Within one-shot HSE06 on r²SCAN+rVV10 orbitals and geometries, a free-standing (100) slab of antipolar orthorhombic (Pbca) Hf0.5Zr0.5O2 with 6 cation layers (Miller indices referred to a 10.0 × 5.2 × 5.1 Å cell, alternating Hf and Zr planes, under +3% biaxial strain, clean surfaces) (remark: not checked against measurements) is found to have a surface energy γ (mean of both faces, relative to the equally strained crystal) of 1.65 J m⁻², an E − E_bulk(monoclinic P21/c, unstrained) of 620.1 meV per cation and a bulk energy difference ΔE (equally strained parent crystal minus unstrained monoclinic P21/c) of 138.5 meV per cation.
Within one-shot HSE06 on r²SCAN+rVV10 orbitals and geometries, a vacuum-separated HfO2 (111) slab containing 3 cation planes and constructed from the nonpolar orthorhombic structure (space group Pbcn) (indexed with a = 4.9 Å, b = 5.7 Å, c = 5.2 Å, no adsorbates) (remark: not checked against measurements; it may have no barrier to the lower form; only metastable) is found to have a surface energy γ (mean of both faces) of 1.35 J m⁻² and an energy with respect to the bulk monoclinic (P21/c) phase of 738.9 meV per cation.
Within LDA on r²SCAN+rVV10 geometries, a free-standing (011) slab of polar orthorhombic (Pca21) ZrO2 with 12 cation layers (spontaneous polarization along c, positive termination takes up 1 OH⁻ and negative termination 1 H⁺, both per 38 Å²) (remark: not checked against measurements) is found to have a surface energy γ (mean of both faces, relative to the crystal and free H2O at 0 K) of 1.21 J m⁻², an E_form from bulk monoclinic P21/c and free molecular H2O at 0 K of 278.9 meV per cation and a bulk energy difference ΔE, parent phase minus monoclinic (P21/c) phase of 40.1 meV per cation.